Computed values

* gallium nitride, Al–vacancy complex (Al_Ga–V_Ga), charge -1, C1 symmetry, local vibrational mode: the 5th highest of 5, in a phonon gap: DFT (r2SCAN) proportion of the vibrational mode's kinetic energy carried by an N neighbour 1.91 Å away from the Al of the defect (lesser share of 2 such neighbours) 0.03, angle of the mode eigenvector to the crystallographic c axis at the defect's aluminum atom 36 °